| compound | case | functional | remark | ⟨d⟩ of the stretching bonds [Å] |
|---|---|---|---|---|
| (101) surface of α-cristobalite SiO<sub>2</sub> with 4.9 NH<sub>2</sub> groups per nm² | band of the Si-N stretch of NH2 bonded to Si (3 modes per cell) at the reacting site before the step N-H* + Hf(NEtMe)4 → N-Hf(NEtMe)3* + HNEtMe, lateral cell size 1.6 nm² | DFT-PBEsol | one of several forms of this termination | 1.718 |